{"formula": "LaPd6Si6", "sg": "Ibam", "xc": "DFT-r2SCAN", "interband ε2 (3 eV)": 15, "interband ε2 (5 eV)": 8.8}
{"formula": "orthorhombic Ni2 S2 Sc7", "sg": "#44", "xc": "DFT-r2SCAN", "plasma frequency [eV]": 2.10, "rms Fermi velocity [×10⁵ m/s]": 2.12, "resistivity times mean free path [×10⁻¹⁶ Ω m²]": 25.2, "lowest plasma frequency [eV]": 0.82, "highest plasma frequency [eV]": 3.34, "resistivity times mean free path along best axis [×10⁻¹⁶ Ω m²]": 10.4}
{"formula": "C10H8N4", "sg": "P-1", "xc": "r2SCAN+rVV10", "mean electron effective mass [m_e]": 5.80}
{"formula": "tetragonal Ba1 P2 Zn2", "sg": "#139", "xc": "DFT-r2SCAN", "bulk modulus [GPa]": 61}
{"formula": "monoclinic C₁₂H₈O₂", "sg": "#14", "xc": "r2SCAN + spin-orbit coupling", "r2SCAN gap with the coupling [eV]": 0.99}
{"formula": "rosiaite-type MnSb₂O₆", "case": "121Sb nuclear gamma resonance (NGR) spectrum", "xc": "DFT-r2SCAN", "isomer shift against InSb (Sb) [mm/s]": 7.85, "quadrupole coupling (Sb) [mm/s]": -2.61, "field gradient Vzz (Sb) [×10²¹ V/m²]": 5.95, "field gradient's asymmetry (Sb)": 0.00}
{"formula": "Rb2Cd3Br8", "sg": "C2/m", "xc": "r2SCAN+rVV10", "distance to the next valence band [eV]": 0.07}
{"formula": "triclinic Ag1 Ba1 F6 Pd1", "sg": "#1", "xc": "DFT-r2SCAN", "Neel temperature [K]": 3.3, "mean field temperature [K]": 5.2, "Curie Weiss temperature [K]": -4.9, "magnon bandwidth [meV]": 2.8, "fastest magnon speed [km/s]": 2.1, "slowest magnon speed [km/s]": 0.44}